First-principles data

## Y$_2$SiSe (R$\bar{3}$m, no. 166)
DFT-PBEsol results
D(E) averaged from about 0.2 eV below to about 0.2 eV above E$_F$: 0.266 states/eV per atom
average Fermi velocity: 4.555 10⁵ m/s

## Sr$_2$CaAg$_6$, thin film exposing the (10$\bar{1}$0) face, ~7 Å slab cut parallel to {11-20} of the hexagonal parent structure, with Cu occupying the outermost Ag sites
DFT (r2SCAN) results
remark: doubtful
D(E) averaged from about 0.2 eV below to about 0.2 eV above E$_F$: 0.321 states/eV per atom

## Fe$_3$B$_4$(010) surface (Immm, no. 71), 4.4 Å thick film
DFT (r2SCAN) results
D(E) averaged from about 0.2 eV below to about 0.2 eV above E$_F$: 0.507 states/eV per atom
spin polarization P close to the Fermi level: -61.98 %
highest spin magnetic moment among all atomic sites: 2.136 μ_B

## VNi$_5$, thin film exposing the (110) face, around 9 Å thick, {311} surface in the parent cubic setting, substitutional Pd on the outermost Ni sites
vdW-DF2 results
D(E) averaged from about 0.2 eV below to about 0.2 eV above E$_F$: 0.843 states/eV per atom

## Pd3S2 (R32), (0001) surface, 10.3 Å film
hybrid DFT (HSE06) results
D(E) averaged from about 0.2 eV below to about 0.2 eV above E$_F$: 0.346 states/eV per atom

## Ta$_2$VMo$_3$(101) surface (P4/mmm, no. 123), 6.0 Å thick film
r2SCAN+SOC results
D(E) averaged from about 0.2 eV below to about 0.2 eV above E$_F$: 1.004 states/eV per atom

## TaTi$_2$Si$_3$(100) surface (P2/m, no. 10), 5.6 Å thick film
DFT-PBEsol results
D(E) averaged from about 0.2 eV below to about 0.2 eV above E$_F$: 0.840 states/eV per atom

## V$_8$Ir(100) surface (I4/mmm, no. 139), 8.9 Å thick film
r2SCAN+SOC results
D(E) averaged from about 0.2 eV below to about 0.2 eV above E$_F$: 1.151 states/eV per atom